Calculations on S (space group P3121) with PET-OMat-S+D3(BJ) (machine-learned potential) yield a bulk modulus of 15 GPa. In the lab, S (orthorhombic, Fddd) shows a bulk modulus of 7.7 GPa.

Calculations on In3AlP2Sb2 (space group No. 38) with r2SCAN yield a volume of 28.7 Å³ per atom.

Calculations on NaLiNi2O4 (space group No. 12) ((001) in-plane biaxial strain of +2%) with PBE yield a spin polarisation near the Fermi level of 99.35 %, a largest spin moment on one atom of 0.738 μB, an energy relative to the unstrained cell of 5.205 meV/atom and a mean in-plane stress, positive in tension of 3.962 GPa.

With PBEsol, we obtain for WRu3O8 (space group Cmmm) a density of states within about 0.4 eV of the Fermi level of 0.513 states/eV per atom.

With PBE, we obtain for Rb3NaMg4F12 (space group No. 229) an electron effective mass of 0.50 electron masses.

With PBEsol, we obtain for Ti7NiSi8 (space group No. 6) a volume of 14.2 Å³ per atom.

With PBEsol, we obtain for Li2SbNbO6 (space group No. 148) (-0.75% [0001] uniaxial strain) a lowest optical phonon at the zone centre (negative if imaginary) of 119.8 cm⁻¹.

Calculations on Tb2Cr17B2 (space group C2/m) with PBE yield a formation energy of 0.15 eV per atom.

With r2SCAN, we obtain for In3Al2As5 (space group No. 8) ((001) in-plane biaxial strain of +1.5%) a longest distance from In to its first shell of neighbours of 2.665 Å and a strain normal to the (001) plane of -1.257 %.

Calculations on SrZrRu6Si4 (space group No. 191) (pressurized to 2 GPa) with PBEsol yield a change in volume of -0.995 %.

Calculations on breithauptite (nickel antimonide) (space group No. 194) (+2% [0001] uniaxial strain) with MACE-MPA-0 (machine-learned potential) yield an energy relative to the unstrained cell of 3.074 meV/atom and a uniaxial stress, positive in tension of 2.696 GPa.

Calculations on Al2CS (space group No. 156) ((11-20) in-plane biaxial strain of -0.8%) with HSE06 yield a computed band gap of 2.44 eV.

Calculations on Sr2MgB2O6 (space group No. 12) ((010) in-plane biaxial strain of +0.75%) with PBE yield an energy relative to the unstrained cell of 0.584 meV/atom and a mean in-plane stress, positive in tension of 1.375 GPa.

With PBE, we obtain for SnGeC14 (space group No. 115) (pressurized to 4 GPa) a volume of 7.6 Å³ per atom.

With r2SCAN, we obtain for KO4Cl (space group I41/a) an electron effective mass of 0.61 electron masses.

With WC, we obtain for Ti3NiSi4 (space group Pm) a density of states within about 0.2 eV of the Fermi level of 0.479 states/eV per atom.

With rev-vdW-DF2, we obtain for Sn2Si4C5Ge (space group No. 156) a lattice constant a of 3.167 Å, a lattice constant c of 19.32 Å, a density of 4.771 g/cm³ and a mean distance to the nearest neighbour of 1.999 Å.

With PET-OMat-S (machine-learned potential), we obtain for SnGeO4 (space group No. 65) ((001) in-plane biaxial strain of -2%) a lowest optical phonon at the zone centre (negative if imaginary) of 90.15 cm⁻¹.

With MACE-MPA-0 (machine-learned potential), we obtain for InAlO3 (space group No. 146) ((0001) in-plane biaxial strain of +0.75%) an energy relative to the unstrained cell of 1.688 meV/atom and a mean in-plane stress, positive in tension of 3.193 GPa.

Calculations on epsilon-dititanium nitride (under biaxial strain of -2.4% in the (001) plane, other dimensions fixed) with MACE-MPA-0 (machine-learned potential) yield an energy relative to the unstrained cell of 22.54 meV/atom and a mean in-plane stress, positive in tension of -13.15 GPa.

Calculations on germanium monosulfide (space group No. 225) with rVV10 yield a formation energy of -0.39 eV per atom. Experimentally, GeS (orthorhombic, Pnma) has a formation enthalpy of -69 kJ/mol.

Calculations on AgCuO (space group No. 67) with PET-OMAD-S (machine-learned potential) yield a lowest optical phonon at the zone centre (negative if imaginary) of 20.65 cm⁻¹.

With rSCAN, we obtain for ZrSi3O8 (space group C222) (remark: doubtful: it includes the strain energy of another functional's geometry) a formation energy of -2.83 eV per atom.

Calculations on AgCuCr2Se4 (space group No. 8) with LDA yield a shortest distance from Se to its first shell of neighbours of 2.344 Å and a longest distance from Se to its first shell of neighbours of 2.640 Å.

Calculations on Hf3SnO8 (space group No. 115) with PBEsol yield a volume of 11.0 Å³ per atom.

Calculations on GeSi2O6 (space group C222) (-0.8% biaxial strain in the (001) plane) with rigid-ion Morse (force field) yield an energy relative to the unstrained cell of 0.783 meV/atom and a mean in-plane stress, positive in tension of -1.052 GPa.

With AM05, we obtain for PbZn4S5 (space group No. 160) (remark: doubtful: it includes the strain energy of another functional's geometry) a formation energy of -0.62 eV per atom.

Calculations on YbGeP2 (space group No. 156) (pressurized to 2 GPa) with r2SCAN yield a volume of 24.2 Å³ per atom.

With Tersoff (force field), we obtain for Ge5Si9 (space group No. 160) (+0.75% [0001] uniaxial strain) an energy relative to the unstrained cell of 0.596 meV/atom and a uniaxial stress, positive in tension of 1.217 GPa.

With r2SCAN, we obtain for MgZnIn4O8 (space group No. 216) (remark: doubtful: it includes the strain energy of another functional's geometry) a formation energy of -1.93 eV per atom.

Calculations on Ti3Hf2C2N3 (space group No. 8) with SevenNet-0 (machine-learned potential) yield a formation energy of -1.48 eV per atom.

With r2SCAN, we obtain for InSn3 (space group No. 225) (+1.6% [111] uniaxial strain) a volume of 27.1 Å³ per atom.